Computed values

Compound, Space group, Case, Method, Remark, Result
Ni, -, "Zn_Ni defect, 1 in 27", PBEsol, -, density of states within about 0.4 eV of the Fermi level 1.471 states/eV per atom; spin polarisation near the Fermi level -63.32 %; largest spin moment on one atom 0.646 μB
ordered Hf₀.₅Ti₀.₅Si₂, "F222, no. 22", "Mg_Ti defect, 1 in 6", RPBE, -, density of states within about 0.4 eV of the Fermi level 0.360 states/eV per atom
tin silicide (SnSi₂), "C2/m, no. 12", "As_Sn defect (next to 1 Si and 3 Sn), 25% As", r²SCAN, -, density of states within about 0.4 eV of the Fermi level 0.240 states/eV per atom
Co-Al compound CoAl, "R3̄m, no. 166", -, PW91, doubtful, density of states within about 0.4 eV of the Fermi level 0.446 states/eV per atom